Calculated properties

one-shot HSE06 on r2SCAN+rVV10 orbitals and geometries predicts that a freestanding (101)-oriented tetragonal Hf0.5Zr0.5O2 (P42/nmc) thin film with a thickness of 5 cation layers (indexed on a 3.6 × 3.6 × 5.2 Å cell, Hf and Zr in alternate planes, with 4 H2O taken up on each face per 45 Å² cell) (remark: not checked against measurements; it may have no barrier to the lower form; sensitive to the arrangement of H; only metastable) has a Δ(E_vac − E_VBM) relative to the bare film (bulk VBM, mean of the two faces) of -1.85 eV.

HSE06 on r2SCAN+rVV10 geometries gives a freestanding (110)-oriented tetragonal HfO2 (P42/nmc) thin film with a thickness of 4 cation layers (indexed on a 3.6 × 3.6 × 5.2 Å cell, with 2 H2O taken up on each face per 26 Å² cell) (remark: not checked against measurements; the bare film was held to its symmetry; sensitive to the arrangement of H) a Δ(E_vac − E_VBM) relative to the bare film (bulk VBM, mean of the two faces) of -2.56 eV.

one-shot HSE06 on r2SCAN+rVV10 orbitals and geometries predicts that a free-standing ZrO2 slab (parent phase: monoclinic P21/c, orientation: (-111), cation layers: 5) (with 2 × (O replaced by NH) on each face per 44 Å² cell) (remark: not checked against measurements; sensitive to the arrangement of H) has a Δ(E_vac − E_VBM) relative to the bare film (bulk VBM, mean of the two faces) of -1.10 eV.